Calculated properties

r2SCAN predicts that an O atom (bonded to 2 Ga and 1 Zn; 2.53 Å from the defect) at an O vacancy (charge +2; the missing O was bonded to 3 Ga; nearest metals Ga at 2.7 Å, Ga at 2.7 Å, Ga at 3.3 Å, Zn at 3.3 Å and Ga at 3.3 Å) in amorphous GaZnO_x (Ga/Zn = 2/1) (remark: not checked against measurements; a learned potential made the glass; without the cell's charged background, about 0.2 eV higher per unit of positive charge; with the core hole its sign may differ) has an O 1s XPS binding energy shift (initial-state approximation) referenced to the mean of all O sites in the defect-free film of -0.46 eV and an initial-state contribution to the O 1s binding energy shift, referenced to the same atom with no defect present of 0.06 eV.
PBE0-D3(BJ)/SMD//B3LYP-D4 predicts that HF2⁻ attack on a Hf(OH)F2-OHf(OH)3 cluster representing HfO2 with Hf–O bond rupture in aqueous medium (3 further explicit waters, etchant at 1 mol/L, a path on which the metal first binds the new group) (remark: this method missed its lab check; includes the metal's uptake of water; the metal may hold too few waters; forms with a further bridge, which can be much lower, were left out) has a ΔG(separated reactants → product complex) at 25 °C of -151.7 kJ mol⁻¹.
PBE0-D3(BJ)/SMD//B3LYP-D4 predicts that the scission of the Si-N bond of SiH(OH)2-NHSiH3 (a Si3N4 model cluster) by H2F3⁻ in aqueous solution (3 further explicit waters, etchant at 1 mol/L, associative path) (remark: this method missed its lab check; the change with temperature is unreliable; ωB97M-V's Si-N barriers are far below those from measured etch rates) has a log10 of the reaction rate per bond in 1/s from the Eyring equation at 80 °C with 1 M etchant of 4.2.
r2SCAN ΔSCF on r2SCAN+rVV10 geometries predicts that a C atom (in C4H12NSi; bonded to 3 H and Si) of reacted SiMe2(NMe2)2 (split into C4H12NSi (on Ta) and C2H6N (on Ta)) on bare θ-TaN(0001), ending in Ta (coverage 1.12 per nm²) (remark: not checked against measurements; the surface is metastable, as it has a lower form; other products may be lower) has an initial-state part of the C 1s shift (relative to C bonded to 3 H and Si in gaseous SiMe2(NMe2)2, after adding the adsorbate-free surface's work function) of 2.18 eV.
RPBE on rescaled r2SCAN geometries gives P migration by the interstitial mechanism in IrSi (Pnma) (at rest P takes a site of Si and pushes that atom out) (remark: not checked against measurements; the lowest interstitial has a host atom off its site, which may take a high barrier to reach; in the undisturbed crystal it would dissolve less, bind to vacancies more strongly and perhaps move faster; one hop wasn't confirmed by a DFT saddle, so a barrier may be higher) a migration energy E_m within the (001) plane excluding ZPE of 1.38 eV and a migration energy E_m within the (001) plane including r2SCAN ZPE of 1.36 eV.
PBEsol predicts that perovskite-phase BaTiO3 with 2 gadolinium substituted for barium and 1 barium vacancy for every 8 formula units (lowest arrangement found, stress-free, space group P4mm, pseudocubic axes a ≤ b ≤ c) (remark: the same calculation in PBEsol on the r2SCAN+rVV10 structure missed its lab check; functionals give different forms of the perovskite cell) has an optical dielectric constant ε_opt (E ∥ a) of 5.93, an ε_∞ along b of 5.93 and a high-frequency dielectric constant along c of 5.05.
r2SCAN+rVV10 predicts that the band of the O-H stretch of hydrogen-bonded OH bonded to two Zr (one mode per cell) at the reacting site before the step O-H* + O-HfCl3* → (O)2HfCl2* + HCl (earlier: HfCl4 binds at O-H and loses Cl as HCl) on hydroxylated m-ZrO2(-111) with 4.5 bridging OH/nm² (1.3 nm² cell) (remark: not checked against measurements) has a per-cell infrared absorption intensity for light polarized normal to the surface of 52 km/mol.
r2SCAN predicts that the 10 O atoms (those within 4 Å of the defect) at interstitial H (charge -1; as H on metal; nearest metals Zn at 1.6 Å, In at 2.6 Å, Zn at 2.7 Å, Ga at 3.1 Å and Zn at 3.1 Å) in In-Ga-Zn oxide (amorphous, 5:1:6 metal atomic ratio) (remark: not checked against measurements; a learned potential made the glass; usually not the lowest form at this charge; includes a lasting rearrangement of the glass; without the cell's charged background, about 0.2 eV higher per unit of positive charge) has an average initial-state O 1s BE shift vs. the same atoms in the defect-free cell of 0.09 eV.
r2SCAN predicts that Co on Ir's site in IrO2 (P42/mnm) (remark: not checked against measurements) has a Co impurity formation energy, referenced to bulk Co and bulk Ir of -0.70 eV.
DD-PBE0 on r2SCAN geometries gives interstitial Mo in amorphous Zn2SiO4 (charge +3, mean over cells) (remark: not checked against measurements; a learned potential made the glass) an effective migration barrier over 10 Å, measured from the lowest site of 3.41 eV.
r2SCAN+rVV10//rev-vdW-DF2 gives the reaction Rh(CH2CHCHCH2)(Cp)* → Rh(CH2CHCHCH2)* + (Cp)* on Rh(211) precovered with 7.3 CO per nm² (1.78 nm² cell) (remark: the same calculation in rev-vdW-DF2 missed its lab check on clean surfaces' barriers; DFT didn't follow the whole path; the slab's lower magnetic state isn't used) a forward activation barrier from the adsorbed reactant of 1.87 eV and a transition-state energy relative to the gas-phase reactant of -1.75 eV.
r2SCAN predicts that an O atom (bonded to 2 In and 1 Ga; 2.32 Å from the defect) at interstitial H (charge +1; as a hydroxyl; nearest metals In at 2.3 Å, In at 2.5 Å, In at 2.6 Å, Zn at 2.7 Å and In at 2.8 Å) in amorphous In-Ga-Zn oxide (In:Ga:Zn = 3:2:1) (remark: not checked against measurements; a learned potential made the glass; without the cell's charged background, about 0.2 eV higher per unit of positive charge; with the core hole its sign may differ) has an O 1s XPS binding energy shift (initial-state approximation) referenced to the mean of all O sites in the defect-free film of 0.50 eV and an initial-state contribution to the O 1s binding energy shift, referenced to the same atom with no defect present of 0.10 eV.